Relaxed structures from a DFT study of Si at the Σ19 (331)[1-10] symmetric tilt grain boundary in fcc Cu

They can include metastable forms and reference structures, such as a clean host or a free molecule. Learned potentials proposed many of the starting structures, and made any amorphous part.

A periodic cell (Cu223Si), relaxed in r2SCAN with the first 40 atoms held:
224
Lattice="10.1135 0 0 5.0567 11.0209 0 0 0 23.4153" pbc="T T T"
Cu 6.321 10.588 0.041
Cu 8.849 10.588 0.041
Cu 11.377 10.588 0.041
Cu 13.906 10.588 0.041
Cu 3.793 7.366 0.924
Cu 6.321 7.366 0.924
Cu 8.849 7.366 0.924
Cu 11.377 7.366 0.924
Cu 2.528 1.456 1.102
Cu 5.057 1.456 1.102
Cu 7.585 1.456 1.102
Cu 10.113 1.456 1.102
Cu 3.793 3.481 1.735
Cu 6.321 3.481 1.735
Cu 8.849 3.481 1.735
Cu 11.377 3.481 1.735
Cu 5.057 9.271 1.764
Cu 7.585 9.271 1.764
Cu 10.113 9.271 1.764
Cu 12.641 9.271 1.764
Cu 2.528 3.761 21.651
Cu 5.057 3.761 21.651
Cu 7.585 3.761 21.651
Cu 10.113 3.761 21.651
Cu 6.321 8.992 21.681
Cu 8.849 8.992 21.681
Cu 11.377 8.992 21.681
Cu 13.906 8.992 21.681
Cu 5.057 6.966 22.313
Cu 7.585 6.966 22.313
Cu 10.113 6.966 22.313
Cu 12.641 6.966 22.313
Cu 1.264 1.856 22.492
Cu 3.793 1.856 22.492
Cu 6.321 1.856 22.492
Cu 8.849 1.856 22.492
Cu 3.793 5.078 23.374
Cu 6.321 5.078 23.374
Cu 8.849 5.078 23.374
Cu 11.377 5.078 23.374
Cu 5.056 5.631 2.312
Cu 7.584 5.632 2.313
Cu 10.113 5.631 2.312
Cu 12.641 5.63 2.311
Cu 1.262 0.131 2.716
Cu 3.79 0.132 2.717
Cu 6.319 0.131 2.716
Cu 8.847 0.131 2.717
Cu 3.789 7.702 3.34
Cu 6.318 7.702 3.341
Cu 8.847 7.702 3.34
Cu 11.374 7.702 3.343
Cu 2.526 2.161 3.483
Cu 5.053 2.16 3.483
Cu 7.583 2.16 3.484
Cu 10.111 2.16 3.484
Cu 3.79 4.251 4.117
Cu 6.318 4.25 4.116
Cu 8.847 4.251 4.117
Cu 11.375 4.251 4.12
Cu 5.053 9.698 4.285
Cu 7.582 9.698 4.285
Cu 10.11 9.697 4.284
Cu 12.637 9.697 4.284
Cu 5.053 6.263 4.922
Cu 7.582 6.263 4.921
Cu 10.112 6.263 4.923
Cu 12.639 6.263 4.923
Cu 1.261 0.702 5.142
Cu 3.789 0.699 5.144
Cu 6.317 0.7 5.142
Cu 8.845 0.7 5.144
Cu 2.526 2.764 5.854
Cu 5.052 2.763 5.852
Cu 7.582 2.763 5.853
Cu 10.108 2.765 5.855
Cu 6.317 8.268 5.858
Cu 8.845 8.266 5.853
Cu 11.374 8.27 5.865
Cu 13.903 8.267 5.854
Cu 3.787 4.825 6.569
Cu 6.317 4.821 6.564
Cu 8.846 4.825 6.568
Cu 11.374 4.825 6.57
Cu 5.056 10.282 6.782
Cu 7.578 10.282 6.782
Cu 10.108 10.278 6.783
Cu 12.638 10.279 6.784
Cu 5.054 6.834 7.429
Cu 7.58 6.834 7.429
Cu 10.111 6.842 7.434
Cu 12.637 6.843 7.435
Cu 1.26 1.281 7.583
Cu 3.789 1.273 7.588
Cu 6.316 1.279 7.583
Cu 8.844 1.274 7.589
Cu 2.522 3.365 8.229
Cu 5.048 3.364 8.225
Cu 7.585 3.364 8.226
Cu 10.111 3.365 8.229
Cu 8.83 8.829 8.347
Cu 13.919 8.83 8.348
Cu 6.317 8.832 8.361
Cu 11.375 8.847 8.38
Cu 3.779 5.399 9.008
Cu 6.317 5.383 8.998
Cu 8.855 5.4 9.008
Cu 11.374 5.398 9.011
Cu 5.055 10.917 9.374
Cu 7.577 10.917 9.373
Cu 10.114 10.915 9.388
Cu 12.634 10.915 9.388
Cu 1.258 2.026 9.978
Cu 3.787 2.026 9.973
Cu 6.314 2.042 9.973
Cu 8.841 2.025 9.975
Cu 5.052 7.266 9.955
Cu 7.578 7.266 9.956
Cu 10.121 7.294 9.989
Cu 12.623 7.293 9.988
Cu 2.524 4.045 10.607
Cu 10.107 4.045 10.608
Cu 5.049 4.054 10.605
Cu 7.582 4.054 10.606
Si 11.372 9.217 10.744
Cu 6.314 9.188 10.762
Cu 8.838 9.199 10.753
Cu 13.902 9.199 10.753
Cu 6.324 0.416 11.735
Cu 3.786 5.926 11.672
Cu 6.313 5.929 11.67
Cu 8.84 5.926 11.671
Cu 11.37 5.9 11.689
Cu 1.268 0.424 11.762
Cu 3.781 0.438 11.763
Cu 8.868 0.436 11.765
Cu 3.794 3.629 12.629
Cu 6.321 3.634 12.626
Cu 8.85 3.629 12.63
Cu 11.379 3.617 12.631
Cu 5.056 9.527 12.801
Cu 7.584 9.527 12.8
Cu 10.126 9.506 12.767
Cu 12.627 9.506 12.77
Cu 2.531 1.732 13.491
Cu 5.063 1.731 13.473
Cu 7.581 1.731 13.473
Cu 10.114 1.733 13.491
Cu 3.798 7.505 13.461
Cu 6.32 7.51 13.456
Cu 8.843 7.507 13.46
Cu 11.377 7.485 13.482
Cu 2.53 5.357 14.029
Cu 5.057 5.362 14.026
Cu 7.584 5.362 14.025
Cu 10.112 5.357 14.029
Cu 6.322 10.865 14.417
Cu 8.859 10.857 14.401
Cu 11.378 10.859 14.407
Cu 13.898 10.859 14.402
Cu 6.321 3.303 15.049
Cu 3.795 3.3 15.05
Cu 8.848 3.3 15.051
Cu 11.378 3.3 15.055
Cu 5.058 8.848 15.192
Cu 7.586 8.848 15.191
Cu 10.115 8.847 15.183
Cu 12.643 8.847 15.184
Cu 3.793 6.756 15.833
Cu 6.321 6.757 15.828
Cu 8.849 6.755 15.832
Cu 11.378 6.755 15.842
Cu 2.531 1.3 15.989
Cu 5.057 1.302 15.984
Cu 7.584 1.302 15.984
Cu 10.111 1.3 15.99
Cu 2.53 4.742 16.632
Cu 5.057 4.744 16.631
Cu 7.584 4.744 16.631
Cu 10.112 4.741 16.632
Cu 8.85 10.313 16.848
Cu 11.378 10.314 16.848
Cu 13.905 10.313 16.849
Cu 6.321 10.312 16.853
Cu 1.264 2.736 17.561
Cu 3.794 2.738 17.56
Cu 6.321 2.738 17.558
Cu 8.848 2.738 17.561
Cu 5.056 8.253 17.562
Cu 7.586 8.253 17.562
Cu 10.113 8.254 17.56
Cu 12.641 8.254 17.56
Cu 3.792 6.192 18.273
Cu 6.32 6.193 18.271
Cu 8.849 6.192 18.273
Cu 11.377 6.191 18.274
Cu 2.528 0.738 18.496
Cu 5.056 0.738 18.494
Cu 7.585 0.739 18.494
Cu 10.113 0.738 18.495
Cu 2.528 4.174 19.132
Cu 5.057 4.175 19.131
Cu 7.584 4.174 19.131
Cu 10.113 4.173 19.131
Cu 6.32 9.749 19.299
Cu 8.849 9.749 19.298
Cu 11.377 9.749 19.297
Cu 13.905 9.749 19.297
Cu 5.055 7.662 19.932
Cu 7.584 7.662 19.932
Cu 10.112 7.662 19.931
Cu 12.64 7.662 19.931
Cu 1.264 2.183 20.077
Cu 3.792 2.183 20.076
Cu 6.321 2.184 20.075
Cu 8.849 2.183 20.076
Cu 3.791 5.637 20.699
Cu 6.32 5.637 20.698
Cu 8.848 5.637 20.699
Cu 11.376 5.637 20.699
Cu 2.528 0.117 21.103
Cu 5.057 0.117 21.102
Cu 7.585 0.118 21.102
Cu 10.113 0.118 21.102

A periodic cell (Cu223Si), relaxed in r2SCAN with the first 40 atoms held:
224
Lattice="10.1135 0 0 5.0567 11.0209 0 0 0 23.4153" pbc="T T T"
Cu 6.321 10.588 0.041
Cu 8.849 10.588 0.041
Cu 11.377 10.588 0.041
Cu 13.906 10.588 0.041
Cu 3.793 7.366 0.924
Cu 6.321 7.366 0.924
Cu 8.849 7.366 0.924
Cu 11.377 7.366 0.924
Cu 2.528 1.456 1.102
Cu 5.057 1.456 1.102
Cu 7.585 1.456 1.102
Cu 10.113 1.456 1.102
Cu 3.793 3.481 1.735
Cu 6.321 3.481 1.735
Cu 8.849 3.481 1.735
Cu 11.377 3.481 1.735
Cu 5.057 9.271 1.764
Cu 7.585 9.271 1.764
Cu 10.113 9.271 1.764
Cu 12.641 9.271 1.764
Cu 2.528 3.761 21.651
Cu 5.057 3.761 21.651
Cu 7.585 3.761 21.651
Cu 10.113 3.761 21.651
Cu 6.321 8.992 21.681
Cu 8.849 8.992 21.681
Cu 11.377 8.992 21.681
Cu 13.906 8.992 21.681
Cu 5.057 6.966 22.313
Cu 7.585 6.966 22.313
Cu 10.113 6.966 22.313
Cu 12.641 6.966 22.313
Cu 1.264 1.856 22.492
Cu 3.793 1.856 22.492
Cu 6.321 1.856 22.492
Cu 8.849 1.856 22.492
Cu 3.793 5.078 23.374
Cu 6.321 5.078 23.374
Cu 8.849 5.078 23.374
Cu 11.377 5.078 23.374
Cu 5.056 5.63 2.312
Cu 7.584 5.63 2.313
Cu 10.112 5.629 2.311
Cu 12.64 5.628 2.312
Cu 1.262 0.13 2.718
Cu 3.791 0.131 2.716
Cu 6.32 0.131 2.717
Cu 8.849 0.13 2.718
Cu 3.789 7.698 3.34
Cu 6.319 7.698 3.34
Cu 8.846 7.699 3.339
Cu 11.375 7.698 3.34
Cu 2.526 2.157 3.483
Cu 5.055 2.158 3.485
Cu 7.585 2.157 3.483
Cu 10.111 2.157 3.49
Cu 3.791 4.247 4.117
Cu 6.32 4.247 4.118
Cu 8.849 4.246 4.12
Cu 11.375 4.247 4.119
Cu 5.055 9.692 4.285
Cu 7.583 9.694 4.283
Cu 10.111 9.694 4.283
Cu 12.64 9.694 4.284
Cu 5.055 6.261 4.92
Cu 7.584 6.259 4.923
Cu 10.111 6.259 4.919
Cu 12.639 6.259 4.923
Cu 1.262 0.691 5.147
Cu 3.79 0.693 5.145
Cu 6.32 0.693 5.145
Cu 8.849 0.691 5.147
Cu 2.525 2.754 5.851
Cu 5.055 2.754 5.857
Cu 7.585 2.754 5.85
Cu 10.111 2.754 5.868
Cu 6.321 8.262 5.856
Cu 8.847 8.263 5.853
Cu 11.376 8.264 5.853
Cu 13.902 8.263 5.856
Cu 3.792 4.818 6.562
Cu 6.317 4.818 6.562
Cu 8.848 4.817 6.57
Cu 11.374 4.816 6.57
Cu 5.055 10.268 6.787
Cu 7.582 10.269 6.787
Cu 10.111 10.267 6.784
Cu 12.64 10.269 6.787
Cu 5.055 6.837 7.425
Cu 7.587 6.832 7.431
Cu 10.112 6.837 7.422
Cu 12.636 6.832 7.431
Cu 1.262 1.26 7.596
Cu 3.791 1.257 7.591
Cu 6.316 1.257 7.59
Cu 8.845 1.261 7.597
Cu 2.539 3.347 8.214
Cu 5.054 3.35 8.227
Cu 7.569 3.347 8.213
Cu 10.112 3.35 8.246
Cu 6.318 8.831 8.369
Cu 8.845 8.83 8.365
Cu 11.379 8.831 8.366
Cu 13.907 8.832 8.368
Cu 3.791 5.38 8.991
Cu 6.319 5.38 8.99
Cu 8.859 5.377 9.01
Cu 11.366 5.378 9.011
Cu 5.054 10.903 9.4
Cu 7.579 10.902 9.398
Cu 10.111 10.892 9.392
Cu 12.643 10.903 9.399
Cu 5.053 7.258 9.946
Cu 7.579 7.261 9.946
Cu 10.11 7.282 9.943
Cu 12.642 7.261 9.946
Cu 1.257 2.028 9.996
Cu 3.792 2.014 9.972
Cu 6.316 2.015 9.973
Cu 8.85 2.03 9.999
Cu 2.533 4.042 10.597
Cu 5.054 4.044 10.602
Cu 7.574 4.043 10.596
Si 10.113 4.037 10.599
Cu 6.313 9.163 10.783
Cu 8.838 9.17 10.781
Cu 11.376 9.169 10.781
Cu 13.902 9.163 10.784
Cu 3.786 5.93 11.664
Cu 6.318 5.93 11.664
Cu 8.851 5.917 11.652
Cu 11.366 5.918 11.655
Cu 1.269 0.413 11.763
Cu 3.795 0.426 11.756
Cu 6.323 0.425 11.756
Cu 8.849 0.413 11.764
Cu 3.795 3.639 12.63
Cu 6.324 3.638 12.629
Cu 8.865 3.621 12.596
Cu 11.367 3.623 12.6
Cu 5.056 9.544 12.815
Cu 7.585 9.543 12.812
Cu 10.111 9.547 12.807
Cu 12.639 9.542 12.813
Cu 3.792 7.52 13.445
Cu 6.321 7.52 13.445
Cu 8.85 7.516 13.432
Cu 11.375 7.516 13.435
Cu 2.53 1.738 13.479
Cu 5.058 1.738 13.481
Cu 7.587 1.738 13.478
Cu 10.115 1.724 13.495
Cu 2.528 5.372 14.014
Cu 5.057 5.375 14.023
Cu 7.586 5.371 14.011
Cu 10.113 5.372 14.026
Cu 6.324 10.871 14.429
Cu 8.85 10.874 14.425
Cu 11.378 10.874 14.424
Cu 13.904 10.87 14.429
Cu 3.793 3.31 15.048
Cu 6.321 3.31 15.047
Cu 8.85 3.313 15.032
Cu 11.378 3.312 15.034
Cu 5.059 8.848 15.195
Cu 7.589 8.847 15.191
Cu 10.114 8.849 15.189
Cu 12.641 8.848 15.193
Cu 3.793 6.761 15.825
Cu 6.322 6.76 15.824
Cu 8.85 6.76 15.82
Cu 11.379 6.761 15.822
Cu 2.528 1.314 15.993
Cu 5.057 1.313 15.992
Cu 7.585 1.314 15.992
Cu 10.114 1.313 15.998
Cu 2.528 4.749 16.626
Cu 5.057 4.749 16.628
Cu 7.587 4.749 16.624
Cu 10.114 4.749 16.624
Cu 6.322 10.318 16.857
Cu 8.849 10.319 16.855
Cu 11.378 10.319 16.855
Cu 13.906 10.317 16.856
Cu 1.264 2.748 17.557
Cu 3.792 2.746 17.562
Cu 6.321 2.746 17.561
Cu 8.849 2.749 17.556
Cu 5.057 8.256 17.563
Cu 7.586 8.256 17.561
Cu 10.113 8.257 17.559
Cu 12.641 8.256 17.562
Cu 3.792 6.195 18.268
Cu 6.321 6.195 18.268
Cu 8.85 6.195 18.267
Cu 11.378 6.196 18.267
Cu 2.527 0.744 18.498
Cu 5.056 0.744 18.497
Cu 7.585 0.744 18.497
Cu 10.113 0.744 18.499
Cu 2.528 4.179 19.131
Cu 5.057 4.179 19.132
Cu 7.585 4.179 19.131
Cu 10.113 4.179 19.13
Cu 6.32 9.752 19.3
Cu 8.849 9.752 19.299
Cu 11.377 9.752 19.299
Cu 13.906 9.752 19.3
Cu 5.055 7.663 19.932
Cu 7.584 7.663 19.931
Cu 10.112 7.664 19.93
Cu 12.641 7.663 19.931
Cu 1.263 2.188 20.075
Cu 3.793 2.187 20.076
Cu 6.321 2.187 20.076
Cu 8.849 2.188 20.075
Cu 3.792 5.639 20.698
Cu 6.321 5.639 20.698
Cu 8.849 5.639 20.697
Cu 11.377 5.639 20.697
Cu 2.528 0.119 21.101
Cu 5.056 0.119 21.102
Cu 7.585 0.119 21.103
Cu 10.113 0.119 21.104

A periodic cell (Cu223Si), relaxed in r2SCAN with the first 40 atoms held:
224
Lattice="10.1135 0 0 5.0567 11.0209 0 0 0 23.4153" pbc="T T T"
Cu 6.321 10.588 0.041
Cu 8.849 10.588 0.041
Cu 11.377 10.588 0.041
Cu 13.906 10.588 0.041
Cu 3.793 7.366 0.924
Cu 6.321 7.366 0.924
Cu 8.849 7.366 0.924
Cu 11.377 7.366 0.924
Cu 2.528 1.456 1.102
Cu 5.057 1.456 1.102
Cu 7.585 1.456 1.102
Cu 10.113 1.456 1.102
Cu 3.793 3.481 1.735
Cu 6.321 3.481 1.735
Cu 8.849 3.481 1.735
Cu 11.377 3.481 1.735
Cu 5.057 9.271 1.764
Cu 7.585 9.271 1.764
Cu 10.113 9.271 1.764
Cu 12.641 9.271 1.764
Cu 2.528 3.761 21.651
Cu 5.057 3.761 21.651
Cu 7.585 3.761 21.651
Cu 10.113 3.761 21.651
Cu 6.321 8.992 21.681
Cu 8.849 8.992 21.681
Cu 11.377 8.992 21.681
Cu 13.906 8.992 21.681
Cu 5.057 6.966 22.313
Cu 7.585 6.966 22.313
Cu 10.113 6.966 22.313
Cu 12.641 6.966 22.313
Cu 1.264 1.856 22.492
Cu 3.793 1.856 22.492
Cu 6.321 1.856 22.492
Cu 8.849 1.856 22.492
Cu 3.793 5.078 23.374
Cu 6.321 5.078 23.374
Cu 8.849 5.078 23.374
Cu 11.377 5.078 23.374
Cu 5.056 5.628 2.314
Cu 7.585 5.628 2.312
Cu 10.113 5.628 2.312
Cu 12.641 5.627 2.312
Cu 1.262 0.128 2.716
Cu 3.79 0.129 2.717
Cu 6.319 0.128 2.717
Cu 8.847 0.127 2.716
Cu 3.789 7.695 3.339
Cu 6.318 7.696 3.339
Cu 8.847 7.696 3.339
Cu 11.374 7.695 3.339
Cu 10.111 2.15 3.483
Cu 2.526 2.152 3.483
Cu 5.055 2.152 3.485
Cu 7.583 2.152 3.484
Cu 3.79 4.239 4.118
Cu 6.319 4.239 4.117
Cu 8.848 4.238 4.117
Cu 11.375 4.239 4.117
Cu 5.053 9.69 4.281
Cu 7.583 9.688 4.282
Cu 10.11 9.69 4.281
Cu 12.637 9.688 4.282
Cu 5.054 6.252 4.921
Cu 7.584 6.251 4.915
Cu 10.111 6.252 4.923
Cu 12.638 6.25 4.916
Cu 1.263 0.682 5.145
Cu 3.79 0.684 5.146
Cu 6.318 0.685 5.146
Cu 8.845 0.683 5.145
Cu 2.526 2.742 5.856
Cu 5.053 2.738 5.858
Cu 7.581 2.742 5.856
Cu 10.111 2.741 5.852
Cu 3.792 8.258 5.851
Cu 6.316 8.258 5.85
Cu 8.847 8.255 5.853
Cu 11.373 8.256 5.853
Cu 3.791 4.8 6.561
Cu 6.315 4.8 6.56
Cu 8.845 4.801 6.561
Cu 11.375 4.801 6.561
Cu 5.054 10.259 6.784
Cu 7.583 10.256 6.788
Cu 10.11 10.261 6.785
Cu 12.637 10.257 6.787
Cu 5.054 6.822 7.422
Cu 7.57 6.816 7.404
Cu 10.111 6.823 7.43
Cu 12.651 6.816 7.405
Cu 1.261 1.245 7.589
Cu 3.787 1.244 7.598
Cu 6.319 1.244 7.599
Cu 8.846 1.246 7.589
Cu 2.522 3.338 8.226
Cu 5.053 3.33 8.227
Cu 7.584 3.338 8.226
Cu 10.11 3.332 8.222
Cu 6.317 8.821 8.365
Cu 8.847 8.821 8.367
Cu 11.377 8.822 8.366
Cu 13.905 8.821 8.365
Cu 3.79 5.356 8.987
Cu 6.317 5.355 8.987
Cu 8.854 5.364 8.996
Cu 11.367 5.364 8.996
Cu 5.053 10.884 9.398
Cu 7.584 10.871 9.405
Cu 10.11 10.893 9.412
Cu 12.636 10.872 9.405
Cu 5.052 7.242 9.931
Cu 7.577 7.241 9.918
Si 10.109 7.247 9.895
Cu 12.641 7.242 9.918
Cu 1.264 2.004 9.965
Cu 3.786 2.01 9.979
Cu 6.317 2.01 9.981
Cu 8.839 2.004 9.965
Cu 2.525 4.035 10.61
Cu 5.053 4.035 10.609
Cu 7.581 4.036 10.61
Cu 10.11 4.003 10.617
Cu 6.317 9.139 10.787
Cu 8.858 9.095 10.803
Cu 11.356 9.097 10.801
Cu 13.898 9.139 10.787
Cu 8.859 5.965 11.636
Cu 11.355 5.965 11.635
Cu 1.267 0.415 11.745
Cu 3.796 0.394 11.739
Cu 6.325 0.394 11.741
Cu 8.855 0.415 11.746
Cu 3.783 5.936 11.658
Cu 6.318 5.936 11.657
Cu 3.796 3.663 12.639
Cu 6.32 3.662 12.639
Cu 8.848 3.684 12.646
Cu 11.383 3.685 12.645
Cu 5.056 9.557 12.809
Cu 7.583 9.557 12.813
Cu 10.113 9.564 12.833
Cu 12.643 9.556 12.813
Cu 3.793 7.533 13.438
Cu 6.321 7.533 13.438
Cu 5.058 1.743 13.454
Cu 2.53 1.751 13.451
Cu 7.588 1.751 13.453
Cu 10.116 1.76 13.455
Cu 8.847 7.535 13.457
Cu 11.38 7.535 13.458
Cu 2.53 5.396 14.025
Cu 5.057 5.391 14.025
Cu 7.584 5.396 14.023
Cu 10.114 5.4 14.027
Cu 6.32 10.896 14.417
Cu 8.845 10.895 14.426
Cu 11.384 10.895 14.426
Cu 13.91 10.896 14.417
Cu 3.793 3.316 15.045
Cu 6.322 3.315 15.045
Cu 8.85 3.316 15.048
Cu 11.38 3.317 15.048
Cu 5.059 8.866 15.188
Cu 7.584 8.867 15.194
Cu 10.115 8.868 15.203
Cu 12.647 8.868 15.194
Cu 3.794 6.776 15.825
Cu 6.321 6.776 15.825
Cu 8.85 6.777 15.833
Cu 11.379 6.777 15.833
Cu 2.528 1.326 15.988
Cu 5.058 1.325 15.987
Cu 7.587 1.326 15.988
Cu 10.114 1.326 15.987
Cu 2.53 4.76 16.625
Cu 5.058 4.759 16.626
Cu 7.586 4.76 16.625
Cu 10.114 4.76 16.625
Cu 6.321 10.331 16.852
Cu 8.849 10.332 16.857
Cu 11.379 10.332 16.857
Cu 13.908 10.331 16.852
Cu 1.264 2.755 17.561
Cu 3.792 2.754 17.559
Cu 6.321 2.754 17.559
Cu 8.85 2.754 17.561
Cu 5.057 8.267 17.56
Cu 7.585 8.268 17.563
Cu 10.114 8.269 17.568
Cu 12.642 8.268 17.563
Cu 3.793 6.204 18.268
Cu 6.321 6.203 18.268
Cu 8.849 6.203 18.271
Cu 11.377 6.203 18.271
Cu 2.527 0.751 18.497
Cu 5.056 0.752 18.496
Cu 7.586 0.752 18.496
Cu 10.113 0.751 18.496
Cu 2.528 4.185 19.129
Cu 5.056 4.184 19.13
Cu 7.585 4.185 19.13
Cu 10.113 4.186 19.13
Cu 6.321 9.758 19.299
Cu 8.849 9.759 19.302
Cu 11.377 9.759 19.301
Cu 13.906 9.758 19.298
Cu 5.055 7.668 19.931
Cu 7.583 7.667 19.932
Cu 10.112 7.667 19.934
Cu 12.64 7.668 19.932
Cu 1.263 2.192 20.077
Cu 3.792 2.192 20.076
Cu 6.321 2.191 20.076
Cu 8.849 2.191 20.076
Cu 3.792 5.641 20.698
Cu 6.32 5.641 20.698
Cu 8.848 5.64 20.699
Cu 11.377 5.64 20.699
Cu 2.528 0.12 21.104
Cu 5.057 0.121 21.103
Cu 7.586 0.121 21.102
Cu 10.114 0.121 21.102

A periodic cell (Cu223Si), relaxed in r2SCAN with the first 40 atoms held:
224
Lattice="10.1135 0 0 5.0567 11.0209 0 0 0 23.4153" pbc="T T T"
Cu 6.321 10.588 0.041
Cu 8.849 10.588 0.041
Cu 11.377 10.588 0.041
Cu 13.906 10.588 0.041
Cu 3.793 7.366 0.924
Cu 6.321 7.366 0.924
Cu 8.849 7.366 0.924
Cu 11.377 7.366 0.924
Cu 2.528 1.456 1.102
Cu 5.057 1.456 1.102
Cu 7.585 1.456 1.102
Cu 10.113 1.456 1.102
Cu 3.793 3.481 1.735
Cu 6.321 3.481 1.735
Cu 8.849 3.481 1.735
Cu 11.377 3.481 1.735
Cu 5.057 9.271 1.764
Cu 7.585 9.271 1.764
Cu 10.113 9.271 1.764
Cu 12.641 9.271 1.764
Cu 2.528 3.761 21.651
Cu 5.057 3.761 21.651
Cu 7.585 3.761 21.651
Cu 10.113 3.761 21.651
Cu 6.321 8.992 21.681
Cu 8.849 8.992 21.681
Cu 11.377 8.992 21.681
Cu 13.906 8.992 21.681
Cu 5.057 6.966 22.313
Cu 7.585 6.966 22.313
Cu 10.113 6.966 22.313
Cu 12.641 6.966 22.313
Cu 1.264 1.856 22.492
Cu 3.793 1.856 22.492
Cu 6.321 1.856 22.492
Cu 8.849 1.856 22.492
Cu 3.793 5.078 23.374
Cu 6.321 5.078 23.374
Cu 8.849 5.078 23.374
Cu 11.377 5.078 23.374
Cu 5.056 5.627 2.311
Cu 7.583 5.628 2.311
Cu 10.111 5.629 2.311
Cu 12.64 5.628 2.31
Cu 1.262 0.125 2.714
Cu 3.791 0.127 2.715
Cu 6.319 0.128 2.718
Cu 8.848 0.127 2.717
Cu 3.79 7.694 3.339
Cu 6.318 7.691 3.34
Cu 8.846 7.694 3.339
Cu 11.375 7.695 3.34
Cu 2.525 2.154 3.479
Cu 5.054 2.154 3.484
Cu 7.583 2.155 3.485
Cu 10.112 2.154 3.48
Cu 3.79 4.244 4.116
Cu 6.319 4.243 4.119
Cu 8.847 4.244 4.117
Cu 11.375 4.246 4.113
Cu 5.054 9.683 4.283
Cu 7.582 9.684 4.282
Cu 10.111 9.686 4.285
Cu 12.638 9.686 4.285
Cu 5.053 6.252 4.924
Cu 7.584 6.252 4.924
Cu 10.11 6.253 4.921
Cu 12.64 6.254 4.921
Cu 1.261 0.683 5.135
Cu 3.788 0.685 5.139
Cu 6.318 0.687 5.146
Cu 8.848 0.685 5.139
Cu 2.526 2.753 5.842
Cu 10.11 2.752 5.843
Cu 7.582 2.75 5.855
Cu 5.054 2.751 5.854
Cu 11.374 8.249 5.857
Cu 3.789 8.252 5.856
Cu 6.318 8.25 5.855
Cu 8.846 8.252 5.856
Cu 3.789 4.809 6.569
Cu 6.318 4.81 6.568
Cu 8.846 4.808 6.57
Cu 11.374 4.813 6.564
Cu 5.052 10.255 6.782
Cu 7.582 10.255 6.781
Cu 10.112 10.255 6.784
Cu 12.635 10.255 6.784
Cu 5.055 6.823 7.433
Cu 7.582 6.822 7.433
Cu 10.107 6.822 7.432
Cu 12.643 6.822 7.431
Cu 1.261 1.248 7.563
Cu 3.804 1.247 7.568
Cu 8.831 1.247 7.569
Cu 6.317 1.251 7.587
Cu 2.528 3.337 8.213
Cu 5.055 3.342 8.228
Cu 7.579 3.341 8.228
Cu 10.107 3.336 8.214
Cu 6.319 8.822 8.372
Cu 8.845 8.821 8.37
Cu 11.375 8.815 8.369
Cu 13.905 8.822 8.37
Cu 3.785 5.358 9.009
Cu 6.318 5.365 9.005
Cu 8.851 5.358 9.009
Cu 11.375 5.378 9.004
Cu 5.053 10.887 9.39
Cu 7.58 10.886 9.389
Cu 10.111 10.878 9.388
Cu 12.636 10.879 9.39
Si 1.259 2.003 9.869
Cu 5.048 7.248 9.946
Cu 7.583 7.249 9.945
Cu 10.107 7.254 9.948
Cu 12.638 7.254 9.948
Cu 3.777 1.992 9.96
Cu 6.315 2 9.969
Cu 8.854 1.992 9.963
Cu 2.508 3.983 10.615
Cu 5.049 4.018 10.614
Cu 7.585 4.018 10.613
Cu 10.127 3.983 10.614
Cu 6.314 9.141 10.796
Cu 8.838 9.159 10.788
Cu 11.37 9.153 10.788
Cu 13.902 9.16 10.787
Cu 1.263 0.491 11.679
Cu 3.774 5.916 11.655
Cu 6.314 5.928 11.66
Cu 8.853 5.916 11.654
Cu 11.37 5.919 11.657
Cu 3.814 0.425 11.767
Cu 6.323 0.423 11.758
Cu 8.829 0.425 11.768
Cu 6.322 3.662 12.646
Cu 3.798 3.667 12.658
Cu 8.846 3.667 12.656
Cu 11.379 3.677 12.683
Cu 12.638 9.55 12.814
Cu 5.061 9.588 12.805
Cu 7.575 9.59 12.804
Cu 10.112 9.552 12.813
Cu 3.8 7.537 13.425
Cu 6.32 7.547 13.424
Cu 8.839 7.538 13.422
Cu 11.375 7.527 13.438
Cu 2.531 1.751 13.485
Cu 5.059 1.755 13.48
Cu 7.583 1.755 13.48
Cu 10.111 1.751 13.485
Cu 2.533 5.398 14.036
Cu 5.06 5.4 14.029
Cu 7.58 5.4 14.028
Cu 10.107 5.398 14.035
Cu 6.321 10.899 14.423
Cu 8.853 10.89 14.426
Cu 11.377 10.887 14.424
Cu 13.902 10.889 14.426
Cu 3.792 3.319 15.062
Cu 6.321 3.322 15.056
Cu 8.849 3.32 15.061
Cu 11.377 3.315 15.071
Cu 5.057 8.865 15.184
Cu 7.586 8.866 15.184
Cu 10.113 8.86 15.189
Cu 12.643 8.859 15.19
Cu 3.794 6.778 15.822
Cu 6.321 6.781 15.821
Cu 8.848 6.779 15.822
Cu 11.377 6.775 15.827
Cu 2.53 1.32 16.002
Cu 5.058 1.323 15.996
Cu 7.583 1.323 15.996
Cu 10.11 1.32 16.002
Cu 2.529 4.764 16.635
Cu 5.057 4.765 16.631
Cu 7.584 4.765 16.63
Cu 10.113 4.764 16.634
Cu 6.32 10.326 16.85
Cu 8.849 10.326 16.854
Cu 11.377 10.325 16.854
Cu 13.905 10.326 16.854
Cu 1.264 2.754 17.568
Cu 3.793 2.755 17.567
Cu 6.321 2.756 17.565
Cu 8.848 2.755 17.566
Cu 5.055 8.266 17.56
Cu 7.585 8.267 17.559
Cu 10.113 8.265 17.561
Cu 12.641 8.265 17.561
Cu 3.793 6.205 18.27
Cu 6.321 6.207 18.269
Cu 8.848 6.206 18.27
Cu 11.377 6.206 18.272
Cu 2.527 0.748 18.501
Cu 5.056 0.749 18.497
Cu 7.584 0.749 18.498
Cu 10.112 0.748 18.501
Cu 2.528 4.187 19.134
Cu 5.057 4.187 19.133
Cu 7.585 4.187 19.133
Cu 10.113 4.187 19.134
Cu 6.319 9.756 19.297
Cu 8.848 9.756 19.298
Cu 11.376 9.756 19.3
Cu 13.904 9.756 19.299
Cu 5.055 7.668 19.932
Cu 7.583 7.668 19.932
Cu 10.112 7.668 19.932
Cu 12.641 7.668 19.932
Cu 1.264 2.191 20.077
Cu 3.792 2.191 20.077
Cu 6.32 2.191 20.076
Cu 8.849 2.191 20.077
Cu 3.792 5.642 20.699
Cu 6.32 5.642 20.699
Cu 8.848 5.641 20.7
Cu 11.377 5.642 20.699
Cu 2.528 0.12 21.104
Cu 5.056 0.12 21.102
Cu 7.585 0.12 21.102
Cu 10.113 0.119 21.104
